At the r²SCAN+rVV10 level, ZnCu2GeTeS3 (Cm) shows a bulk modulus B0 of 76 GPa.
At the r2SCAN level, Sn2Rh2Na (P4/mbm) shows a rigidity modulus of 52 GPa and a modulus of elasticity of 136 GPa.
At the HSEsol level, Mo8EuCa8Sr7Ba8O48 (P1) shows a formation enthalpy of -2.80 eV atom⁻¹.
At the r²SCAN+rVV10 level, HgPb26S27 (Fm-3m) shows a formation enthalpy of -0.65 eV atom⁻¹.